Computed values

[GGA-PBEsol] intermetallic Cu4ZnAl3 [Pmma], neutral copper vacancy defect (site 1 of 2), 32-atom host supercell, chemical potentials taken from the elemental phases: formation energy E_f = 0.61 eV